DFT results

- bare Mo(110), band of the in-plane vibration of H bonded to three Mo (mixed with the up-and-down vibration of H bonded to three Mo; the 3rd highest in wavenumber of 3 such; one mode per cell) at the reacting site after the step SiH2* → SiH* + H* (earlier: SiH4 dissociates at its bond to H, then the fragment gives H to the face), 1.1 nm² cell: r2SCAN+rVV10 (remark: such values missed their lab check in r2SCAN+rVV10; the product may have lower forms) harmonic vibrational frequency 803 cm-1, harmonic wavenumber after deuteration (H → D) 568 cm-1
- (101) surface of α-cristobalite SiO2 with 4.9 Q³ silanols/nm², band of the Si-O stretch of OH bonded to Hf and Si (one mode per cell) at the reacting site after the step O-H* + HfCp(NMe2)3 → O-Hf(NMe2)3* + CpH, simulation cell of 1.6 nm²: rev-vdW-DF2 (remark: such values missed their lab check in r2SCAN+rVV10; the product may have lower forms) harmonic vibrational frequency 839 cm-1